First-principles data

rutile GeO2 (space group P42/mnm), Au on Ge's site, charge 0, spin 1/2, about C2h symmetry, nucleus: O with 2 Ge at 1.82 to 1.84 Å and 1 Au at 2.10 Å, 2.1 Å from the atom with the most spin, mean of 2 alike / HSE06 / site-projected net spin of p character (PAW sphere) 0.171 electrons
V_Si near the interface of HfO₂-capped SiO₂ on Si(110), 0.6 Å into the Si from interface 4, the lower (110) face of Si against SiO2, at a site bonded to 1 O + 3 Si / HSE06 (remark: one site in one model; one charge is only metastable; the defect moves or rebonds away from this site; includes a wider rearrangement of the stack; not converged with the cell's size; this method missed its lab check; includes rebonding) / mass-weighted atomic displacement on charge capture or emission, ΔQ (+2/0) 21.9 amu^½ Å
initially adsorbate-free GaAs(110) slab with Cl added at an areal density of 1.5 nm⁻², recoil ejection of AsCl from the surface, kick along the outward normal to the group AsCl as a whole, which has 3 As-Ga bonds to the surface and whose As lies 1.99 Å below the highest atom, 1.35 nm² cell at 0 K, one trajectory after a recoil of 6.19 eV / r2SCAN molecular dynamics / maximum restoring force on AsCl 2.60 eV/Å / AsCl rise at max. force 1.03 Å / ejection angle from the surface normal as the AsCl clears the surface 55 ° / parallel kinetic energy E∥ of AsCl on clearing the surface 0.36 eV / KE_rot + KE_vib of AsCl as it clears the surface 0.12 eV / E_kin of the slab at the instant the ejected AsCl clears the surface 1.07 eV
4H-SiC (space group P63mc), vanadium (V, which isn't a vacancy) on Si's site next to a vacancy of C, on the hexagonal site of C and the hexagonal site of Si, net spin 1 μB at charge 0 and 0 μB at charge -1 / r2SCAN + one-dimensional multiphonon theory with HSE06 coupling (remark: the spin is unsure; such values missed their lab check badly, and real capture can be far faster) / direct NMP electron capture cross section, 300 K, charge state 0 3e-20 cm²
α-cristobalite SiO₂(101) slab terminated by 4.9 single Si–OH groups per nm² of surface, etch step (*O)SiF(CH3)2 + HCl(g) → *OH + SiClF(CH3)2(g) (HCl breaking the last Si-O back bond), 1.63 nm² cell / transition-state theory on HSE06-D3(BJ)//r2SCAN+rVV10 with a CCSD(T) cluster correction (remark: r2SCAN+rVV10 missed its lab check on barriers) / log10 of the rate of passage through the TS in s⁻¹ per free site from the gas-phase reactant at 1 Torr and 25 °C -16.0 / log10 of the rate of passage through the TS in s⁻¹ per free site from the gas-phase reactant at 1 Torr and 250 °C -8.0 / log10 of the rate of passage through the TS in s⁻¹ per free site from the gas-phase reactant at 1 Torr and 600 °C -3.7 / base-10 logarithm of the first-order rate constant in s⁻¹ for reaction of the adsorbed reactant at 25 °C -12.2 / base-10 logarithm of the first-order rate constant in s⁻¹ for reaction of the adsorbed reactant at 250 °C -1.8 / base-10 logarithm of the first-order rate constant in s⁻¹ for reaction of the adsorbed reactant at 600 °C 3.7
tetragonal SrTiO3 (space group I4/mcm), Ir on Ti's site, charge +1, spin 1, about C1 symmetry, nucleus: O with 1 Ir at 1.96 Å, 1 Ti at 2.00 Å and 2 Sr at 2.65 to 2.75 Å, 1.96 Å from the atom with the most spin, mean of 2 alike / r2SCAN on HSE06 geometries (remark: some of the distortion may be the host's own; in a test radical the isotropic part was over 25% off the all-electron value) / ¹⁷O isotropic hyperfine coupling constant -4.10 MHz / anisotropic ¹⁷O hyperfine coupling constant b (A∥ = a + 2b) -5.68 MHz
bilayer of H-MoSeTe (Te-Mo-Se from the bottom) on H-MoSeTe (Se-Mo-Te from the bottom) in AbA BcB stacking, sites lettered from the bottom, anions in capitals / r2SCAN+rVV10 (remark: not checked against measurements) / van der Waals gap (distance between facing atomic planes) 3.679 Å / potential step (top vacuum minus bottom vacuum) -29.7 mV / interlayer C-mode frequency (rigid-layer approximation) 14.0 cm⁻¹ / interlayer breathing frequency ωLB in the rigid-layer model 24.4 cm⁻¹ / energy spacing between the highest and second-highest valence bands at K 39 meV / electrostatic potential offset Δφ of the upper layer relative to the lower (averaged over atomic positions) -26.7 mV
amorphous indium gallium zinc oxide with an atomic ratio of In:Ga:Zn = 1:1:4, Zn atom (bonded to 4 O; 3.39 Å from the defect) at interstitial H (charge +1; as a hydroxyl; nearest metals Zn at 2.4 Å, Ga at 2.4 Å, Zn at 2.6 Å, In at 2.7 Å and Ga at 3.3 Å) / HSE06 on r2SCAN geometries (remark: such values missed their lab check; a learned potential made the glass; includes a lasting rearrangement of the glass) / zinc-67 quadrupolar coupling C_Q 34.1 MHz
amorphous indium gallium zinc oxide with an atomic ratio of In:Ga:Zn = 3:2:1, In atom (neighbours O at 2.03, 2.07, 2.20 and 2.21 Å; H at 1.86 Å; nearest metal Ga at 3.10 Å; 1.86 Å from the defect) at interstitial H (charge -1; as H on metal; nearest metals In at 1.9 Å, In at 2.2 Å, In at 2.7 Å, In at 2.8 Å and Ga at 2.9 Å) / LAK ΔSCF on r2SCAN geometries (remark: not checked against measurements; a learned potential made the glass; usually not the lowest form at this charge; without the cell's charged background, about 0.2 eV higher per unit of positive charge) / In 3d XPS binding energy shift vs. the mean over In atoms in the defect-free film -0.17 eV
amorphous indium gallium zinc oxide with an atomic ratio of In:Ga:Zn = 2:3:1, O atom (of a hydroxyl; neighbours Ga at 1.88 Å (which has 4 O), In at 2.22 Å (5 O); H at 0.978 Å; 0.98 Å from the defect) at interstitial H (charge +1; as a hydroxyl; nearest metals Ga at 2.3 Å, Zn at 2.5 Å, In at 2.6 Å, Ga at 3.0 Å and In at 3.2 Å), 1 eV broadening, energy scale calibrated to ZnO's measured peak / r2SCAN with a full core hole (remark: not checked against measurements; a learned potential made the glass) / O K-edge absorption intensity at the top of peak 1 of 2 (as a cross section) 1.50 Mb / O K-edge absorption cross section at the 2nd of 2 peaks 0.37 Mb
monoclinic ZrO₂, Ca–Ta defect pair (CaZr–TaZr), charge -1 / r²SCAN / O QTAIM charge (single atom, 3.0 Å from the defect centre, higher-valued of 2 site types there) -1.28 e / O Bader charge (one atom, 3.1 Å from the defect center) -1.29 e / O Bader charge (one atom, 3.2 Å from the defect center) -1.33 e / O Bader charge (one atom, 3.6 Å from the defect center) -1.33 e / O Bader charge (one atom, 3.9 Å from the defect center) -1.35 e / O Bader charge (one atom, 4.1 Å from the defect center) -1.35 e
clean Co(0001), surface Co atom (bonded to 9 Co, and to O of the adsorbate; level with the adsorbate-free surface's top heavy atom; one of 3 alike) beside reacted SOCl2 (split into S (on Co), O (on Co) and 2 × Cl (on Co)), coverage 1.19 per nm² / r2SCAN+rVV10 (remark: other products may be lower) / shortest Co–Co bond 2.41 Å / longest Co–Co bond length 2.53 Å / Co–O(ads) bond length 1.85 Å
GaSb-I, Cr at the Ga position (CrGa), in its lowest form at each charge / HSE06 (remark: not checked against measurements) / formation energy change ΔE_form of the defect in charge state 0 for a -1.5% hydrostatic change in cell volume 12 meV / formation energy change ΔE_form of the defect in charge state 0 for a +1.5% hydrostatic change in cell volume -13 meV / ΔEf at -2% biaxial strain in the (001) plane, lowest-energy defect orientation, q = 0 -123 meV / E_form(ε = -1%) − E_form(ε = 0), uniaxial σ ∥ [110], q = 0, lowest-energy orientation -18 meV / E_form(ε = +1%) − E_form(ε = 0), uniaxial σ ∥ [110], q = 0, lowest-energy orientation -56 meV
the gas-phase dissociation MnEt(CO)4 → Mn(CO)4 + C2H5 / PBE0-D3(BJ)//ωB97X-D3(BJ) (remark: not checked against measurements; a ground state's spin is unsure) / bond dissociation energy D_0 2.39 eV
C-for-N substitution in the outer N layer of free-standing monolayer MoSi₂N₄ / r2SCAN+rVV10 + SOC (remark: a shallow level, mostly set by the cell's size; depends on the cell's size; such values missed their lab check) / (0/-) defect level above the top of the valence band 0.39 eV / (0/-) defect level below the bottom of the conduction band 1.51 eV / absolute (0/-1) transition level (vacuum level = 0) -5.08 eV
bulkward diffusion of P at C54-phase TiSi₂(131) (Si/Ti termination), axes a < b < c, 1.4 P atoms/nm², from its most stable site on the surface to that up to 2.15 Å deep / rev-vdW-DF2 + harmonic transition-state theory (remark: not checked against measurements; the saddle leads to a state with a displaced host atom) / decimal logarithm of the rate constant k in reciprocal seconds at 200 °C -29.1 / decimal logarithm of the rate constant k in reciprocal seconds at 300 °C -21.8 / decimal logarithm of the rate constant k in reciprocal seconds at 400 °C -16.7
tetragonal Al₃Hf (space group I4/mmm), 0.2 at.% excess Hf, D022 structure / r2SCAN + transition-state theory with r2SCAN vibrations (remark: this method missed its lab check on diffusion in compounds; a lower path may exist) / activation energy for net-transport (non-tracer) diffusion of Al in the basal plane at 300 °C 2.39 eV / lg(D⊥c/(cm²/s)) of Al, net-transport non-tracer diffusivity, T = 100 °C -33.8 / lg(D⊥c/(cm²/s)) of Al, net-transport non-tracer diffusivity, T = 300 °C -22.5 / lg(D⊥c/(cm²/s)) of Al, net-transport non-tracer diffusivity, T = 400 °C -19.4 / frequency factor D0 for net aluminum transport perpendicular to the c axis (not tracer diffusion) 0.03 cm²/s / activation volume for Al diffusion perpendicular to the c axis, net transport rather than tracer 0.33 atomic volumes
reaction Cu(CF3C(O)CC(CF3)O)(vtms)* → Cu(vtms)* + CF3C(O)CC(CF3)O* on Al/Cu-terminated η2-CuAl(001) (axes b < c < a), vtms: vinyltrimethylsilane, SiC5H12 / harmonic transition-state theory on r2SCAN+rVV10//rev-vdW-DF2 (remark: the same calculation in rev-vdW-DF2 missed its lab check on barriers) / log10 of the forward rate constant in s⁻¹ at 200 °C 11.4 / log10 of the forward rate constant in s⁻¹ at 300 °C 11.6 / log10 of the forward rate constant in s⁻¹ at 400 °C 11.8 / log10 of the reverse rate constant in s⁻¹ at 300 °C, per site at unit coverages 5.2
amorphous In-Ga-Zn oxide (In:Ga:Zn = 10:1:1), O atom (neighbours Zn at 1.86 Å (which has 3 O), In at 2.12 Å (4 O), In at 2.15 Å (6 O); 2.6 Å from the defect) at an O vacancy with one H 2.6 Å away (charge -1; as H on metal; the missing O was bonded to 3 In; the metals nearest to the vacant site are In at 1.9 Å, In at 2.2 Å, In at 2.3 Å, In at 2.9 Å and Zn at 3.2 Å) / r²SCAN (remark: such values missed their lab check; a learned potential made the glass; it may ionize in a larger cell; metals trap two of the electrons, and in HSE06 such forms are almost never as stable as charge +1) / ¹⁷O quadrupole coupling C_Q (eQV_zz/h) 5.52 MHz / asymmetry parameter η of the electric field gradient tensor 0.25
surface reaction cyclo[CH₂CH₂CH₂CH₂CH₂CH](ads) → cyclo[CH₂CH₂CH₂CH₂CHCH](ads) + H(ads) on Pt(111) / harmonic transition-state theory on RPBE//rev-vdW-DF2 / log10 of the forward rate constant in s⁻¹ at 200 °C 6.5 / log10 of the forward rate constant in s⁻¹ at 300 °C 7.7 / log10 of the forward rate constant in s⁻¹ at 400 °C 8.5 / log10 of the reverse rate constant in s⁻¹ at 300 °C, per site at unit coverages 5.3
the aqueous cleavage of the Si-H bond of Si(SiH3)3-H (a cluster model of silicon) by F⁻, 6 further explicit waters, etchant at 1 mol/L, associative path / LC-ωPBE-D3(BJ)/SMD//B3LYP-D4 (remark: this method missed its lab check) / free energy of activation ΔG_act (25 °C, max. rise from reactants or any prior minimum) 119.9 kJ mol⁻¹ / base-10 logarithm of the per-bond Eyring rate in s⁻¹ at 25 °C and an etchant concentration of 1 mol L⁻¹ -8.2
a free-standing (-111) film of 6 cation layers cut from monoclinic (P21/c) Hf0.5Zr0.5O2, Hf and Zr in alternate planes, bare, doped with 2 Sm for Hf and 1 O vacancy per 44 Å² cell, dopants in the outermost cation layer / LDA on r2SCAN+rVV10 geometries (remark: not checked against measurements) / Sm solution energy with bixbyite Sm₂O₃ as source and monoclinic HfO₂ as sink -0.541 eV per Sm / doping-induced change in the vacuum level difference (dopant-side surface minus opposite surface) -1.21 eV
wurtzite GaN (space group P63mc), Cd on Ga's site next to Fe on Ga's site, charge -1, spin 5/2, about Cs symmetry, nucleus: Ga with 4 N at 1.90 to 1.96 Å, 3.2 Å from the atom with the most spin, mean of 2 alike / DD-PBE0 on HSE06 geometries (remark: the isotropic part lacks core polarization) / ⁶⁹Ga isotropic hyperfine coupling 9.91 MHz / anisotropic part (A∥ − a_iso)/2 of the ⁶⁹Ga hyperfine interaction 1.48 MHz
amorphous gallium zinc oxide with an atomic Ga:Zn ratio of 1:5, O atom (bonded to 1 Ga and 3 Zn; 3.46 Å from the defect) at an O vacancy with one H 2.3 Å away (charge -1; as H on metal; the missing O was bonded to 2 Ga and 1 Zn; the metals nearest to the vacant site are Ga at 1.6 Å, Ga at 1.8 Å, Zn at 2.5 Å, Zn at 2.9 Å and Zn at 3.3 Å) / r²SCAN (remark: not checked against measurements; a learned potential made the glass; metals trap two of the electrons, and in HSE06 such forms are almost never as stable as charge +1; without the cell's charged background, about 0.2 eV higher per unit of positive charge; with the core hole its sign may differ) / O 1s BE shift (initial state only) vs. mean O BE of the defect-free film 0.07 eV / defect-induced initial-state shift in the O 1s binding energy of the same atom -0.17 eV
clean W(110) dosed with 14.2 O atoms per nm², one impact of a neutral 15 eV Ar atom, incident along the normal, aimed at a point 0.1 Å from the middle of the widest gap between the top atoms, on a line that passes 1.47 Å from O 1.2 Å above the top and 1.59 Å from O 1.2 Å above the top, slab at 0 K, depths below the host's highest atom, negative above it / r2SCAN molecular dynamics (remark: one trajectory, not a mean) / kinetic energy of the impinging particle at a simulation time of 1.3 fs 15.01 eV / kinetic energy of the impinging particle at a simulation time of 8.9 fs 14.80 eV / kinetic energy of the impinging particle at a simulation time of 16.6 fs 13.35 eV / kinetic energy of the impinging particle at a simulation time of 26.3 fs 7.23 eV / kinetic energy of the impinging particle at a simulation time of 45.3 fs 0.43 eV / kinetic energy of the impinging particle at a simulation time of 47.5 fs 0.56 eV
cyclo[CH₂CH₂CH₂CH₂CH] adsorbed on Al/Cu-terminated θ-CuAl₂(101) / rev-vdW-DF2 / q_Bader(ads) -0.68 e / work function change upon adsorption at one adsorbate per 1.41 nm² -0.21 eV / highest-frequency harmonic mode of the adsorbate 2997 cm⁻¹
amorphous indium gallium zinc oxide with an atomic ratio of In:Ga:Zn = 1:1:2, O atom (bonded to 1 In, 1 Ga and 1 Zn; to 1 In, 1 Ga and 2 Zn without the defect; 3.56 Å from the defect) at an O vacancy (charge +2; the missing O was bonded to 1 Ga and 3 Zn; nearest metals Zn at 2.1 Å, Zn at 2.3 Å, Ga at 2.9 Å, Zn at 2.9 Å and Zn at 3.4 Å) / r²SCAN (remark: not checked against measurements; a learned potential made the glass; without the cell's charged background, about 0.2 eV higher per unit of positive charge; with the core hole its sign may differ) / O 1s BE shift (initial state only) vs. mean O BE of the defect-free film 0.17 eV / defect-induced initial-state shift in the O 1s binding energy of the same atom -0.30 eV
reaction MoO2(acac)2* → MoO2(acac)* + acac* on Mo(110) precovered with 3.4 C2H5 per nm², 1.75 nm² cell, acac: acetylacetonate / harmonic transition-state theory on rev-vdW-DF2 (remark: this method missed its lab check on clean surfaces' barriers; the barrier may be far too high, as the path may not begin at the reactant's lowest pose; the barrier may be far too high, as the top wasn't joined to the reactant; no saddle, as the path falls straight to the products; may be too fast, as any rise to the separated fragments isn't counted) / log10 of the forward rate constant in s⁻¹ at 200 °C 7.0 / log10 of the forward rate constant in s⁻¹ at 300 °C 8.0 / log10 of the forward rate constant in s⁻¹ at 400 °C 8.8 / log10 of the reactive sticking coefficient at 300 °C, neglecting site blocking by the layer 0.0
h-BN, B–N defect pair (BN–NB), at the measured lattice, charge -1, spin 1/2, about C1 symmetry, nucleus: N with 2 B at 1.38 to 1.45 Å and 1 N at 1.42 Å, part of the defect, 2.61 Å from the atom with the most spin / HSE06 (remark: this charge is never the stable one) / site-projected net spin of p character (PAW sphere) 0.023 electrons
Ga vacancy near the pseudomorphic Al₀.₅Ga₀.₅N/GaN(0001) interface, 3.5 Å into the Al0.5Ga0.5N from interface 2, the N face, (000-1), of GaN against Al0.5Ga0.5N, at a site bonded to 4 N / HSE06 (remark: one site in one model; a metastable level; the defect moves or rebonds away from this site; this method missed its lab check; includes rebonding) / defect level above the GaN VBM for a change of charge from +3 to +2 with atoms frozen in the initial-state geometry 1.97 eV / E(q = +2, geometry of q = +3) − E(q = +2, relaxed geometry) 1.11 eV / defect level above the GaN VBM for a change of charge from +2 to +3 with atoms frozen in the initial-state geometry -0.40 eV / E(q = +3, geometry of q = +2) − E(q = +3, relaxed geometry) 1.26 eV / mass-weighted atomic displacement on charge capture or emission, ΔQ (+3/+2) 4.2 amu^½ Å
Sn at the Σ11 (113)[1-10] symmetric tilt grain boundary in fcc Rh, substituting for Rh, 2.78 solute atoms per nm² / r2SCAN + Landauer transport (remark: this method missed its lab check on pure metals' clean boundaries; may not be converged) / segregation-induced change in GB specific resistance 0.202 fΩ m² / area-specific resistance 0.396 fΩ m² / average reflection probability R 48.3 % / ballistic Landauer conductance per unit area 1.221 ×10¹⁵ S/m²
the aqueous equilibrium [Ru(C6H4O2)2(H2O)2]⁻ + C6H4O2²⁻ ⇌ [Ru(C6H4O2)3]³⁻ + 2 H2O, ligand, in any protonation state: catecholate / ωB97M-V/SMD//B3LYP-D4 with no outer waters (remark: this method missed its lab check; the method's mean absolute error on like measurements is 9.3 log units) / log10 of the association constant at 25 °C 20.2 / standard Gibbs free energy change for the reaction at 25 °C -115.1 kJ mol⁻¹